Calculated properties

Compound & Case & Functional & Remark & Result \\
\hline
initially unpassivated, dimerized diamond (100) in the symmetric (2×1) structure, after adsorbing 15.8 chlorine atoms per nm² & reaction HCl(g) → Cl(surface) + 1/2 H2(g), 1.01 nm² cell & HSE06//r2SCAN+rVV10 & r2SCAN+rVV10 missed its lab check on metals; a rebuilt layer, which a real surface needn't reach; r2SCAN+rVV10's magnetism here may be an artefact & mean reaction energy (from zero up to this coverage) 0.23 eV \\
bare ZrO$_2$(001) (monoclinic, rearranged, 2.8 O replaced per nm², 2 Cl added per O removed) & reaction O(surface) + Cl2(g) → 2 Cl(surface) + 1/2 O2(g), 1.07 nm² cell & rev-vdW-DF2//r2SCAN+rVV10 & not checked against measurements; a rebuilt layer, which a real surface needn't reach & mean reaction energy (from zero up to this coverage) -1.01 eV \\
initially clean monoclinic WO$_3$(001) with 2.8 O per nm² each replaced by 2 Br & reaction O(surface) + Br2(g) → 2 Br(surface) + 1/2 O2(g), 1.08 nm² cell & HSE06//r2SCAN+rVV10 & not checked against measurements & mean reaction energy (from zero up to this coverage) 1.35 eV \\
initially bare anatase TiO2(001), after replacing 3.1 O per nm² by 2 F each & reaction O(surface) + F2(g) → 2 F(surface) + 1/2 O2(g), 1.28 nm² cell & RPBE//r2SCAN+rVV10 & not checked against measurements; the starting surface has a lower form & mean reaction energy (from zero up to this coverage) -5.06 eV \\
O-covered Ir(111) at a coverage of 3.9 O atoms/nm², starting from the clean surface & reaction O(g) → O(surface), 0.76 nm² cell & rev-vdW-DF2//r2SCAN+rVV10 & r2SCAN+rVV10 missed its lab check & mean reaction energy (from zero up to this coverage) -4.94 eV \\
clean (2×2) adatom-reconstructed Si(111) surface, with rest atoms, after uptake of 11.7 Br atoms/nm² & reaction Br(g) → Br(surface), 1.53 nm² cell & r2SCAN+rVV10 & this method missed its lab check on metals; a rebuilt layer, which a real surface needn't reach; this coverage is unstable against its neighbours, or a lower structure was missed & mean reaction energy (from zero up to this coverage) -2.97 eV \\
originally bare GaN(10$\bar{1}$0) in which 4.1 N per nm² were replaced by 3 F apiece & reaction N(surface) + 3/2 F2(g) → 3 F(surface) + 1/2 N2(g), 0.99 nm² cell & HSE06//r2SCAN+rVV10 & not checked against measurements & mean reaction energy (from zero up to this coverage) -10.80 eV \\
initially clean β-Si$_3$N$_4$(10$\bar{1}$0) surface after adsorption of 3.0 HBr molecules per nm² & reaction HBr(g) → HBr(surface, split or whole), 1.32 nm² cell & RPBE//r2SCAN+rVV10 & not checked against measurements; a rebuilt layer, which a real surface needn't reach & mean reaction energy (from zero up to this coverage) -3.55 eV; mean reaction energy (from 2.3 per nm² up to this coverage) -3.05 eV \\
Cl-covered Ru(10$\bar{1}$0) at a coverage of 2.2 Cl atoms/nm², starting from the clean surface & reaction HCl(g) → Cl(surface) + 1/2 H2(g), 0.92 nm² cell & r2SCAN+rVV10 & this method missed its lab check; its electronic state is in doubt; r2SCAN+rVV10's magnetism here may be an artefact & mean reaction energy (from zero up to this coverage) -1.87 eV \\
Cl-covered Au(111) at a coverage of 13.7 Cl atoms/nm², starting from the clean surface & reaction Cl(g) → Cl(surface), 0.87 nm² cell & RPBE//r2SCAN+rVV10 & r2SCAN+rVV10 missed its lab check; a rebuilt layer, which a real surface needn't reach & mean reaction energy (from zero up to this coverage) -1.64 eV \\
initially bare GaAs(110), after adsorbing 5.9 H per nm² & reaction H(g) → H(surface), 1.35 nm² cell & rev-vdW-DF2//r2SCAN+rVV10 & r2SCAN+rVV10 missed its lab check on metals & mean reaction energy (from zero up to this coverage) -2.48 eV \\
Cl-covered Rh(111) at a coverage of 16.1 Cl atoms/nm², starting from the clean surface & reaction HCl(g) → Cl(surface) + 1/2 H2(g), 0.75 nm² cell & r2SCAN+rVV10 & this method missed its lab check; a rebuilt layer, which a real surface needn't reach; r2SCAN+rVV10's magnetism here may be an artefact & mean reaction energy (from zero up to this coverage) -0.44 eV \\
initially bare amorphous Al2O3, after replacing 5.4 O per nm² by 2 Br each & reaction O(surface) + Br2(g) → 2 Br(surface) + 1/2 O2(g), 1.11 nm² cell & rev-vdW-DF2//r2SCAN+rVV10 & not checked against measurements; a rebuilt layer, which a real surface needn't reach; one patch of a glass that a learned potential made; the slab may be too thin & mean reaction energy (from zero up to this coverage) 0.89 eV \\
O-covered Nb(110) at a coverage of 9.8 O atoms/nm², starting from the clean surface & reaction 1/2 O2(g) → O(surface), 0.92 nm² cell & RPBE//r2SCAN+rVV10 & r2SCAN+rVV10 missed its lab check & mean reaction energy (from zero up to this coverage) -4.21 eV; mean reaction energy (from 6.5 per nm² up to this coverage) -3.82 eV \\
rearranged form of bare C54-TiSi$_2$(001), after adsorbing 23.0 O per nm² & reaction H2O(g) → O(surface) + H2(g), 1.57 nm² cell & rev-vdW-DF2//r2SCAN+rVV10 & not checked against measurements; a rebuilt layer, which a real surface needn't reach & mean reaction energy (from zero up to this coverage) -1.74 eV \\